{"compound": "amorphous InGaZnO4 (cooled at 270 K/ps)", "system": "O atom (of a hydroxyl; neighbours Zn at 1.94 Å (which has 4 O), Zn at 2.03 Å (4 O), In at 2.49 Å (4 O); H at 0.979 Å; 0.98 Å from the defect) at interstitial H (charge -1; as a hydroxyl; nearest metals Zn at 2.3 Å, Zn at 2.4 Å, In at 3.0 Å, Ga at 3.0 Å and In at 3.0 Å)", "method": "HSE06 ΔSCF on r²SCAN geometries", "remark": "a learned potential made the glass; metals trap two of the electrons, and in HSE06 such forms are almost never as stable as charge +1; without the cell's charged background, about 0.2 eV higher per unit of positive charge", "O 1s core-level binding energy shift relative to the O average in the defect-free film [eV]": 1.52}
{"compound": "non-crystalline In–Ga–Zn oxide with [In]:[Ga]:[Zn] = 1:1:4", "system": "O atom (of a hydroxyl; neighbours Zn at 2.03 Å (which has 4 O), Zn at 2.04 Å (4 O), Zn at 2.14 Å (4 O); H at 0.985 Å; 0.98 Å from the defect) at interstitial H (charge -1; as a hydroxyl; nearest metals Zn at 2.5 Å, Zn at 2.5 Å, Zn at 2.5 Å, Zn at 2.8 Å and Ga at 3.2 Å)", "method": "DFT-r2SCAN", "remark": "such values missed their lab check; a learned potential made the glass; it may ionize in a larger cell; metals trap two of the electrons, and in HSE06 such forms are almost never as stable as charge +1", "NQCC C_Q for ¹⁷O [MHz]": -4.94, "electric field gradient asymmetry parameter": 0.25}
{"compound": "gaseous Mo(NtBu)(OH)", "system": "name: (tert-butylimido)(hydroxo)molybdenum", "method": "G0W0@ωB97X-D3(BJ)//ωB97X-D3(BJ)", "remark": "not checked against measurements", "binding energy of occupied level 1, counted from the highest, with levels of like energy grouped [eV]": 7.7, "binding energy of occupied level 2, counted from the highest, with levels of like energy grouped [eV]": 8.5, "binding energy of occupied level 3, counted from the highest, with levels of like energy grouped [eV]": 9.5, "binding energy of occupied level 4, counted from the highest, with levels of like energy grouped [eV]": 9.7, "binding energy of occupied level 5, counted from the highest, with levels of like energy grouped [eV]": 11.7, "binding energy of occupied level 6, counted from the highest, with levels of like energy grouped [eV]": 11.9}
{"compound": "cassiterite (SnO2)", "system": "Mn-for-Sn substitution (MnSn), total magnetic moment 4 μB for q = +1 and 3 μB for q = 0", "method": "DFT-HSE06", "ΔQ (+1/0) [amu^½ Å]": 2.72, "maximum ionic displacement between the +1 and 0 charge states [Å]": 0.15}
{"compound": "bcc W Σ5 (310)[001] symmetrical tilt grain boundary containing Ag", "system": "W-site substitution, solute areal density 3.15 nm⁻²", "method": "PBEsol + Landauer transport", "remark": "the same calculation in r2SCAN missed its lab check on pure metals' clean boundaries; may not be converged", "segregation-induced change in GB specific resistance [fΩ m²]": 0.44, "resistance-area product [fΩ m²]": 1.47, "mean electron reflectivity [%]": 58.3, "Landauer conductance per unit area [×10¹⁵ S/m²]": 0.3971}
{"compound": "the gas-phase ion-pair formation e⁻ + HfCl3(NCO) → HfCl3⁺ + NCO⁻ + e⁻", "method": "CCSD(T)//ωB97X-D3(BJ)", "remark": "not checked against measurements", "thermochemical threshold at 0 K [eV]": 9.67}
{"compound": "a single S adatom on bare wurtzite ZnO(10-10)", "method": "transition-state theory on HSE06//r²SCAN+rVV10 with r²SCAN+rVV10's prefactor", "remark": "the same calculation in r2SCAN+rVV10 missed its lab check on barriers; assumes that the spin changes freely along the path", "surface-diffusion hop rate per path, lowest-barrier direction, 25 °C [s⁻¹]": 1.2e-16, "surface-diffusion hop rate per path, lowest-barrier direction, 100 °C [s⁻¹]": 8.2e-11, "surface-diffusion hop rate per path, lowest-barrier direction, 250 °C [s⁻¹]": 0.00039, "surface-diffusion hop rate per path, lowest-barrier direction, 400 °C [s⁻¹]": 2.0}
{"compound": "β-Ga2O3", "space_group": "C2/m", "system": "Zr on Ga's site next to interstitial O, charge 0, spin 1/2, on the Ga site with 6 O at a mean 2.00 Å, about C1 symmetry, nucleus: O with 3 Ga at 1.84 to 1.94 Å, 2.19 Å from the atom with the most spin", "method": "DD-PBE0 on HSE06 geometries", "remark": "this charge is never the stable one", "¹⁷O A_iso [MHz]": -45.9, "axial component of the ¹⁷O hyperfine tensor, (A∥ − A_iso)/2 [MHz]": -22.4, "electric quadrupole interaction constant eQV_zz/h of O-17 [MHz]": 4.66, "local spin population from Voronoi analysis [electrons]": 0.123}
{"compound": "amorphous In-Ga-O with In:Ga = 2:1", "system": "O atom (bonded to 2 In and 1 Ga; 2.85 Å from the defect) at an O vacancy (charge +2; the missing O was bonded to 2 In and 1 Ga; nearest metals Ga at 2.0 Å, In at 2.3 Å, In at 2.5 Å, Ga at 2.7 Å and In at 3.0 Å)", "method": "HSE06 on r²SCAN geometries", "remark": "such values missed their lab check; a learned potential made the glass", "NQCC C_Q for ¹⁷O [MHz]": 5.29}
{"compound": "non-crystalline In–Ga–Zn oxide with [In]:[Ga]:[Zn] = 1:4:1", "system": "In atom (bonded to 6 O; 3.55 Å from the defect) at an O vacancy holding one H (charge -1; as H on metal; the missing O was bonded to 1 In and 2 Ga; nearest metals Ga at 1.8 Å, Ga at 2.0 Å, In at 2.5 Å, Zn at 3.3 Å and Ga at 3.4 Å)", "method": "LAK on r²SCAN geometries", "remark": "such values missed their lab check, which had only other elements; a learned potential made the glass; it may ionize in a larger cell; metals trap two of the electrons, and in HSE06 such forms are almost never as stable as charge +1", "indium-115 quadrupolar coupling C_Q [MHz]": 133}
{"compound": "Se-doped monoclinic HfO2 (P21/c) with Se on 6.25% of anion sites", "system": "no applied stress or strain, modeled with a Hf32O60Se4 cell", "method": "r²SCAN+rVV10", "mean bond length of selenium atoms [Å]": 2.690}
{"compound": "amorphous Ga-Zn oxide (Ga:Zn = 1:2)", "system": "O atom (bonded to 2 Ga and 2 Zn; to 2 Ga and 1 Zn without the defect; 3.14 Å from the defect) at an O vacancy (charge 0; the missing O was bonded to 1 Ga and 3 Zn; nearest metals Zn at 1.5 Å, Ga at 1.7 Å, Zn at 2.2 Å, Zn at 2.2 Å and Zn at 3.3 Å)", "method": "DFT-r2SCAN", "remark": "not checked against measurements; a learned potential made the glass; with the core hole its sign may differ", "O 1s binding energy shift without final-state effects, relative to the O average in the defect-free film [eV]": 0.19, "initial-state chemical shift of the O 1s XPS binding energy from the same atom's defect-free value [eV]": 0.17}
{"compound": "the second transition state in the aqueous cleavage of the Si-N bond of Si(NHSiH3)(NH2)2-NH2 (a cluster model of silicon nitride) by two HF", "system": "3 further explicit waters, etchant at 1 mol/L, its parts already together, associative path; at this point: 2 H transfers", "method": "ωB97M-V/SMD//B3LYP-D4", "Si-N Wiberg bond order (bond to the leaving group)": 0.75, "IAO partial charge of the central Si [e]": 1.78, "partial charge on the leaving nitrogen from intrinsic atomic orbital analysis [e]": -1.00}
{"compound": "isolated GaN(0001) slab of 7 cation planes built from the P6_3mc wurtzite phase", "system": "2×2 supercell, 3 × (OH⁻ on the +P face, H⁺ on the −P face), 1 In_Ga per 35 Å² cell in the outermost +P cation layer", "method": "r²SCAN+rVV10", "remark": "not checked against measurements", "layer-resolved mean bond-vector change on doping, cation layer 1 from the positive polar surface [Å]": 0.13, "layer-resolved mean bond-vector change on doping, cation layer 2 from the positive polar surface [Å]": 0.03, "layer-resolved mean bond-vector change on doping, cation layer 3 from the positive polar surface [Å]": 0.01, "layer-resolved mean bond-vector change on doping, cation layer 4 from the positive polar surface [Å]": 0.00, "layer-resolved mean bond-vector change on doping, cation layer 5 from the positive polar surface [Å]": 0.00, "layer-resolved mean bond-vector change on doping, cation layer 6 from the positive polar surface [Å]": 0.00}
{"compound": "4H-SiC", "space_group": "P63mc", "system": "C on Si's site next to C on Si's site, 4H polytype, charge +2, on the Si site with 4 C at 1.88 to 1.89 Å", "method": "DFT-r2SCAN", "Bader charge of one C atom 2.9 Å from the defect center [e]": -1.79, "Bader charge of one C atom 3.4 Å from the defect center [e]": -1.86, "Bader charge of one Si atom 3.8 Å from the defect center [e]": 2.70, "Bader charge of one Si atom 3.9 Å from the defect center [e]": 2.69, "2-atom average of the Si net atomic charge (Bader) at 4.1 Å from the defect center [e]": 2.71, "Bader charge of one Si atom 4.4 Å from the defect center [e]": 2.70}
{"compound": "reaction AlBr* → Al* + Br* on Al-terminated D023-ZrAl3(110)", "method": "r²SCAN+rVV10//rev-vdW-DF2", "remark": "this method puts whole depositions too far uphill", "ΔrE for separately adsorbed species [eV]": -0.34}